DFT results

[DFT-r2SCAN] Y2MgCu2 [C2/c]: L* (CIELAB colour) = 85, a* value = -1, b* value = 17, CIE 1976 a,b chroma = 17